DFT results

Crystal	Symmetry	Method	Result	experiment
Tl3GaSb4	I-43m	r2SCAN+rVV10	formation energy from the elements 0.15 eV atom⁻¹	-
Mn6O6TeF6	R-3	r²SCAN	formation energy from the elements -2.24 eV atom⁻¹	-
Ni3ScO6	R-3	r²SCAN	average volume per atom 9.3 Å^3/atom	-
WSi	Pm-3m	r²SCAN	magnetic moment 0.00 μB/atom	-
Ca3RuO5	P-1	r²SCAN	crystallographic density Dx 4.24 g cm⁻³; signed distance to the hull of all other phases (positive above) 54 meV atom⁻¹; cohesion energy 5.50 eV atom⁻¹	-
Ni2MoO6	Pbcn	r2SCAN+U	largest atomic magnetic moment 1.66 μB; net magnetization 0.00 T; E(lowest non-FM order) − E(FM) -1 meV per magnetic atom	-
FeAlSb	P3m1	r2SCAN+rVV10	crystallographic density Dx 5.27 g cm⁻³; signed distance to the hull of all other phases (positive above) 162 meV atom⁻¹; cohesion energy 3.85 eV atom⁻¹; total density of states (TDOS) at EF 0.39 per eV per atom	-
tetragonal BiCoO3	P4mm	r2SCAN+U	largest atomic magnetic moment 2.72 μB; net magnetization 0.00 T; E(lowest non-FM order) − E(FM) -142 meV per magnetic atom	ordered moment = 3.24 μB (tetragonal, for Co)
YMoN3	Cc	r2SCANh	computed smallest direct band-gap energy Eg,dir 3.11 eV; crystallographic density Dx 3.87 g cm⁻³; signed distance to the hull of all other phases (positive above) 160 meV atom⁻¹	-
CoMnO2(BO3)	P2_1/c	r2SCAN+U	formation energy from the elements -1.82 eV atom⁻¹	-
VPS3	Pnnm	r2SCAN+rVV10	bulk modulus K 65 GPa	-
Mg2ZrCrC2N2	P63/mmc	r²SCAN	formation energy from the elements -0.75 eV atom⁻¹	-